Computed values

According to PBEsol, a neutral Sn-on-Ge antisite in GeSiCSn (P3m1) (36-atom cell, from the pure elements) has a formation energy of 0.95 eV. According to PBEsol, PdSeS (P2₁/c, #14) has a volume of 19.7 Å³ per atom. At the PBE level, a neutral silicon vacancy defect (next to 1 Si and 3 Sn) in SnSi₂ (P3m1, #156) (supercell of 24 atoms) shows a mean outward shift of the defect site's first shell of neighbours of -0.215 Å and a largest shift of a host atom of 0.240 Å. At the SevenNet-l3i5 (machine-learned potential) level, InGaSb₂ (P3m1, #156) shows a lowest optical phonon at the zone centre (negative if imaginary) of 35.51 cm⁻¹. According to PBE, a neutral Bi-on-Se antisite in a sheet of Bi2Te2Se (35-atom cell, from the pure elements) has a formation energy of 1.93 eV. According to r2SCAN, thortveitite-type Zn₂V₂O₇ has a lattice constant a of 6.505 Å, a lattice constant b of 8.493 Å, a lattice constant c of 4.986 Å, a density of 4.293 g/cm³, a mean distance to the nearest neighbour of 1.768 Å and a β of the conventional cell of 104.6 °. According to PBE, HfSiO₄ (I4₁/amd, #141) has a formation energy of -3.20 eV per atom. When it is measured, the formation enthalpy is -2050.6 kJ/mol (hafnon (zircon structure), 298 K, drop solution calorimetry). According to LDA, a two-dimensional crystal of HfZrS₃Te (Cm, #8) (2L) (remark: doubtful) has a work function of 5.41 eV. According to LDA, a two-dimensional crystal of WSSe (P3̄m1, #164) (1 layer thick) (remark: doubtful) has an ionization energy of 6.03 eV. According to LDA, a two-dimensional crystal of TiSnSSe₃ (Cm, #8) (1 layer thick) has a formation energy of -0.72 eV per atom. At the PBE level, a (001) slab of Ga (Cmce, #64) (9.3 Å thick) shows a density of states within about 0.2 eV of the Fermi level of 0.337 states/eV per atom. At the PBEsol level, gallium-site germanium in CrGaO₃ (R3c, #161) (12.5% Ge-doped) shows a net spin moment of the cell of 24.93 μB and a largest spin moment on one atom of 2.493 μB. At the r2SCAN+D3(BJ) level, a two-dimensional crystal of Sb₂Se₃ (Pnma, #62) (1 layer thick) (remark: doubtful: it includes the strain energy of another functional's geometry) shows a formation energy of -0.17 eV per atom. At the PBEsol level, a neutral aluminum vacancy defect in B2 RuAl (Pm3̄m, #221) (supercell of 32 atoms) shows a mean outward shift of the defect site's first shell of neighbours of -0.068 Å and a largest shift of a host atom of 0.068 Å. According to PBEsol, the (010) surface of CoAs2 (P21/c) (8.7 Å film) has a work function of 4.95 eV. According to HSE06@PBE, a two-dimensional crystal of W₂MoS₄Se₂ has a calculated band gap of 2.12 eV. According to PBEsol, ZrTi3Si8 (C222) has a lattice constant a of 4.840 Å, a lattice constant b of 8.625 Å and a lattice constant c of 8.307 Å. At the PBEsol level, Mg₃RuC₄ (Immm, #71) shows a volume of 11.0 Å³ per atom. At the PW91 level, zinc-site gallium in ZnAl₂O₄ (I4₁/amd, #141) (1 out of 4) (remark: doubtful: it includes the strain energy of another functional's geometry) shows a substitution energy of 1.88 eV. According to PET-MAD-S 1.6 (machine-learned potential), GeSc₂Te₄ (I4̄m2, #119) has a volume of 29.5 Å³ per atom. According to PBEsol, a (112̄0) slab of HgMg₃S₂Te₂ (P3m1, #156) (6.5 Å thick) has a mean distance to the nearest neighbour of 2.506 Å, a distance between the film's outermost nuclei of 5.136 Å and a shortest distance between two atoms of 2.364 Å. At the PBE0@PBE level, the (11-20) surface of CdZnSSe (P3m1) (4.0 Å film) shows an ionization energy of 7.20 eV. At the LDA level, a (010) slab of ZrTi₅N₆ (C2/m, #12) (9.2 Å thick) shows a work function of 3.58 eV. At the HSE06@PBE level, 2H-WTe₂ (P6₃/mmc, #194) (remark: doubtful: the step to a band edge, which was taken from another method's bands, may not hold here) shows a calculated band gap of 1.20 eV. When WTe2 (1T', 6-layer polytype) is measured, the band gap is 0.06 eV (quantum spin Hall monolayer on bilayer graphene/6H-SiC, ARPES). At the PBEsol level, tungsten-site niobium in hexagonal WN (P6̄m2, #187) (1 out of 18) shows a density of states within about 0.4 eV of the Fermi level of 0.493 states/eV per atom. At the LDA level, the (11-20) surface of SnC (P3m1) (5.3 Å film) (remark: doubtful: it includes the strain energy of another functional's geometry) shows a surface energy of 1.22 J/m². According to MACE-MPA-0+D3(BJ) (machine-learned potential), a neutral oxygen vacancy defect (next to 1 Mg and 3 Zn) in MgZn₃O₄ (Pmm2, #25) (in-plane strain: -1% biaxial, plane: (001), cell size: 32 atoms, μi = μi(pure element)) has a formation energy of 4.74 eV. According to PBE, selenium-site chlorine (site 1 of 2) in Cd₃SeTe₂ (P3m1, #156) (1 out of 6) (remark: doubtful: the moment doesn't fit the electron count, so bands are partly filled on this k-mesh) has a calculated gap between filled and empty levels of 0.000 eV. At the PBEsol level, WRuO₄ (Cmmm, #65) shows a bulk modulus of 281 GPa. At the rev-vdW-DF2 level, Bi8O8Te3Se (C2/m) shows a calculated band gap of 0.00 eV. At the TPSS level, a neutral lithium interstitial in α-quartz SiO₂ (P3₂21, #154) (27-atom host supercell, O-rich regime) (remark: doubtful: it includes the strain energy of another functional's geometry) shows a formation energy of 1.75 eV. According to PBE0@PBE, a sheet of In2SeS (remark: doubtful) has an electron affinity of 3.86 eV.